{"formula": "bare TiN(100)", "case": "reaction Mo(MeCp)(CO)2(NO) → O* + C8H7MoNO2* (Mo(MeCp)(CO)2(NO) = dicarbonyl(methylcyclopentadienyl)(nitrosyl)molybdenum) at a full inhibitor layer of aniline (bound by aniline → C6H6N* + ½ H2; 4.5 per nm²), 1.78 nm² cell, gas at 10 Pa", "xc": "transition-state theory on rev-vdW-DF2//r²SCAN+rVV10", "remark": "not checked against measurements; from a constrained structure, not a true saddle; its electronic state is in doubt; with estimated vibrations", "Arrhenius activation energy of the reaction from the adsorbed state (250 °C) [eV]": 3.90, "log10 of the rate constant of the reaction from the adsorbed state in s⁻¹ (250 °C)": -27.1}
{"formula": "a-Si3N4 slab terminated by NH2 (4.3 nm⁻²) and NH (4.3 nm⁻²)", "case": "reaction N-H* + Ru(EtCp)2 → N-Ru(EtCp)* + EtCpH (Ru(EtCp)2 = bis(ethylcyclopentadienyl)ruthenium) at a full inhibitor layer of phenol (bound by phenol → C6H5O* + H*; 1.7 per nm²), less one molecule per cell,, A = 1.16 nm² per cell", "xc": "optB88-vdW//r²SCAN+rVV10", "remark": "not checked against measurements; an unconfirmed saddle; its edge-sharing tetrahedra may be unusually reactive; one patch of a glass that a learned potential made; the slab has a lower form", "transition-state energy (relative to the separated reactants) [eV]": 0.82, "activation barrier (from the adsorbed state) [eV]": 2.32, "shift of the transition-state energy by the inhibitor (inhibited less uninhibited surface, each at its best site) [eV]": -0.47}